r²SCAN run on Li2AgTlCl6 (space group #146), germanium-for-thallium substitution (GeTl), 1 in 4 finished: energy of substitution = 0.47 eV
DFT-LDA run on MgMo2Si2 (space group P4/mbm), neutral O interstitial, 30-atom cell, from the pure elements (remark: doubtful: it includes the strain energy of another functional's geometry) finished: ΔEf = -1.95 eV
r²SCAN run on ZrAu2Al (space group #225) finished: calculated band gap Eg = 0.00 eV
SCAN+rVV10 run on Ga2Al4P3Sb3 (space group #115), neutral antisite phosphorus on the aluminum sublattice (PAl) (site 1 of 2), 24-atom cell finished: total spin moment ms of the cell = 0.000 Bohr magnetons, maximum local spin moment = 0.000 Bohr magnetons
r²SCAN run on K3RbNa2Ir2Br12 (space group Cm) (remark: doubtful: it includes the strain energy of another functional's geometry) finished: formation energy from the elements = -1.42 eV atom⁻¹
r2SCANh run on RbTbS2 (space group R-3m) finished: maximum local spin moment = 5.850 Bohr magnetons
BEEF-vdW run on TaTiPtAl3 (space group #186) finished: electronic DOS in a window of about ±0.4 eV centered on the Fermi energy = 0.721 states/eV per atom, alloy formation enthalpy from the P63/mmc parent compounds Ta2PtAl3 and Ti2PtAl3 = 17.00 meV atom⁻¹
r²SCAN run on MoNi9Ga2 (space group P4/mmm), neutral Mo-on-Ga antisite, 48-atom cell finished: mean outward relaxation of the nearest neighbours around the defect = -0.007 Å, greatest distance moved by any host atom = 0.034 Å
r2SCAN-L run on HfZr2MoC4 (space group #160), neutral antisite hafnium on the zirconium sublattice (HfZr) (site 1 of 2), 32-atom cell, from the pure elements (remark: doubtful: it includes the strain energy of another functional's geometry) finished: ΔEf = -0.25 eV
HSE run on Zr8NO2, (10-10) film, about 12 Å thick (on the ordered crystal's own axes), with S for the outermost O finished: work function Φ = 3.18 eV
r2SCAN+SOC run on Nb4W3Mo2(10-10) surface (space group #164), 3.9 Å film finished: work function Φ = 4.10 eV
HSE run on Sn2Si5C6Ge (space group R3m), B substituting for C (site 6 of 6), 16.7% B finished: electronic DOS in a window of about ±0.4 eV centered on the Fermi energy = 0.090 states/eV per atom